Experiment gives SiO2 (phase not stated) a band gap of 9.0 eV (indirect).
Task: estimate the r2SCAN result for SiO₂ (P6₄22, hexagonal).
Answer: calculated electronic band gap 6.29 eV

Q: What does PBE give for MoGePt (I4mm, tetragonal)?
A: The mean atomic volume is 16.0 Å³ per atom.

Task: estimate the PBE result for CaZrRh₂In₁₀ (Pmmm, orthorhombic) (uniaxial [001] strain of -3.6%, laterally clamped).
Answer: avg. NN distance rNN 2.847 Å, smallest first-neighbour distance of rhodium 2.703 Å and longest Rh bond length in the first coordination shell 2.774 Å

Q: What does LDA give for Ti₂CN (P3̄m1, trigonal) (uniaxial [0001] strain of +2.25%, laterally clamped)?
A: The DOS near EF (about ±0.2 eV) is 0.411 states/eV per atom and the average Fermi velocity is 3.775 10⁵ m/s.